First-principles data

TiN(001)–amorphous HfO2–TiN(001) junction, Hf atom (bonded to 5 O at 2.05 to 2.48 Å and 1 N at 2.33 Å; 1.8 Å from the defect's centre; 2.4 Å into the amorphous HfO2 from the electrode's outer plane) at an O vacancy (2.0 Å into the amorphous HfO2 from the electrode's outer plane) in a stack by r2SCAN ΔSCF (remark: atoms' shifts narrowly missed their lab check; one small model of the interface; the stack has a lower, rebuilt form; the oxide's binding energies are probably too high) => shift in Hf 4f core-electron binding energy (CEBE) on going from HfF4 gas (vacuum-level zero) to the solid (Fermi-level zero) -8.78 eV